Computed values

Q: What does GGA-PBE give for trigonal Ti2SnMoS8 (space group P3m1)?
A: The density of states within about 0.4 eV of the Fermi level is 0.299 states/eV per atom.

Task: estimate the GGA-PBE result for Ruddlesden–Popper Sr3V2O7.
Answer: density of states within about 0.4 eV of the Fermi level 0.307 states/eV per atom

Q: What does GGA-PBE give for monoclinic niobium dioxide (space group C2/m) (+1.5% biaxial strain in the (001) plane) (remark: doubtful: the average over energy may be far from the value at the Fermi level itself, and can even change the other way)?
A: The density of states within about 0.4 eV of the Fermi level is 0.318 states/eV per atom.

Task: estimate the GGA-PBE result for tetragonal MnFePtNi9 (space group P4mm) (-2.4% biaxial strain in the (110) plane, other dimensions held).
Answer: density of states within about 0.4 eV of the Fermi level 1.097 states/eV per atom, spin polarisation near the Fermi level -30.24 % and largest spin moment on one atom 3.064 μB

Task: estimate the GGA-PBE result for tetragonal ordered Hf0.5Zr0.5NbO4 (space group P422) (on the lattice of HfZrTi2O8) (remark: doubtful).
Answer: density of states within about 0.4 eV of the Fermi level 0.575 states/eV per atom

Q: What does GGA-PBE give for orthorhombic Hf3Ti2NbN6 (space group Amm2) (+2.25% shear strain between [001] and [010])?
A: The density of states within about 0.4 eV of the Fermi level is 0.353 states/eV per atom, the energy relative to the unstrained cell is 3.077 meV/atom and the shear stress is 4.024 GPa.

Task: estimate the GGA-PBEsol result for monoclinic Ta3Si3C5 (space group Cm) (+2% biaxial strain in the (001) plane).
Answer: density of states within about 0.4 eV of the Fermi level 0.214 states/eV per atom, energy relative to the unstrained cell 13.92 meV/atom and mean in-plane stress, positive in tension 10.13 GPa

Task: estimate the DFT-LDA result for monoclinic Ag7CuNi4Sn4 (space group Pm).
Answer: density of states within about 0.4 eV of the Fermi level 0.446 states/eV per atom

Q: What does RPBE give for CSi2 (space group Cm)?
A: The density of states within about 0.4 eV of the Fermi level is 0.233 states/eV per atom.

Task: estimate the GGA-PBE result for monoclinic RuPtNi2Al8 (space group C2) (+3.38% shear strain between [010] and [100]).
Answer: density of states within about 0.4 eV of the Fermi level 0.454 states/eV per atom, energy relative to the unstrained cell 2.824 meV/atom and shear stress 1.738 GPa

Task: estimate the GGA-PBEsol result for monoclinic Mg10GeBi (space group C2) (+2.4% biaxial strain in the (001) plane).
Answer: density of states within about 0.4 eV of the Fermi level 0.440 states/eV per atom

Q: What does GGA-PBEsol give for tetragonal ZrTaCu2 (space group P4mm)?
A: The density of states within about 0.4 eV of the Fermi level is 0.884 states/eV per atom.

Q: What does r²SCAN give for monoclinic NbWTi2O8 (space group Cm)?
A: The density of states within about 0.4 eV of the Fermi level is 0.150 states/eV per atom.

Task: estimate the r²SCAN result for monoclinic ordered Ta0.75Nb0.25C (space group P2/c).
Answer: density of states within about 0.4 eV of the Fermi level 0.302 states/eV per atom

Task: estimate the r²SCAN result for trigonal Zr2CN (space group P3m1).
Answer: density of states within about 0.4 eV of the Fermi level 0.239 states/eV per atom

Task: estimate the GGA-PBEsol result for CrTiCN (space group Cm) (at 4.5 GPa).
Answer: density of states within about 0.4 eV of the Fermi level 0.408 states/eV per atom and largest spin moment on one atom 1.666 μB